{"formula": "Zn+Hf co-substituted rocksalt GaN (cation-site fractions: 16.7% Zn, 16.7% Hf)", "case": "stress-free, one quasi-random Ga32Zn8Hf8N48 cell", "xc": "HSE06 on r²SCAN+rVV10 geometries", "remark": "the same calculation in r2SCAN+rVV10 missed its lab check", "relative energy (wurtzite phase = 0) [meV per formula unit]": 573.3}
{"formula": "sphalerite-type GaN with Ca and Si occupying 8.33% and 8.33% of the cation sublattice, respectively", "case": "stress-free, one quasi-random Ga40Ca4Si4N48 cell", "xc": "r²SCAN+rVV10", "remark": "not checked against measurements", "relative energy (wurtzite phase = 0) [meV per formula unit]": -4.2}
{"formula": "AlN:Zn,V (8.33 and 4.17 cat%, respectively), layered hexagonal structure with the layers fixed flat", "case": "stress-free, one quasi-random Al42Zn4V2N48 cell", "xc": "LDA", "remark": "not checked against measurements", "relative energy (wurtzite phase = 0) [meV per formula unit]": 177.7}
{"formula": "halite-type GaN with scandium replacing 50% of the host cations", "case": "stress-free, one quasi-random Ga24Sc24N48 cell", "xc": "r²SCAN+rVV10", "remark": "this method missed its lab check", "relative energy (wurtzite phase = 0) [meV per formula unit]": 142.0}
{"formula": "rock salt Al0.67Sc0.33N with Mg on 2.08% of the cation sites and Hf on 2.08% of the cation sites", "case": "stress-free, one quasi-random Al30Sc16HfMgN48 cell", "xc": "r²SCAN", "remark": "the same calculation in r2SCAN+rVV10 missed its lab check", "relative energy (wurtzite phase = 0) [meV per formula unit]": 136.0}
{"formula": "Y-doped layered hexagonal Al0.75Sc0.25N (16.7% of cation sites, layers held flat)", "case": "stress-free, one quasi-random Al28Sc12Y8N48 cell", "xc": "r²SCAN+rVV10", "remark": "not checked against measurements", "relative energy (wurtzite phase = 0) [meV per formula unit]": 117.3}
{"formula": "halite-type AlN with gallium replacing 83.3% of the host cations", "case": "stress-free, one quasi-random Ga40Al8N48 cell", "xc": "r²SCAN", "remark": "the same calculation in r2SCAN+rVV10 missed its lab check", "relative energy (wurtzite phase = 0) [meV per formula unit]": 870.0}
{"formula": "rock salt AlN with B on 16.7% of the cation sites", "case": "stress-free, one quasi-random Al40B8N48 cell", "xc": "PBEsol", "remark": "the same calculation in r2SCAN+rVV10 missed its lab check", "relative energy (wurtzite phase = 0) [meV per formula unit]": 366.5}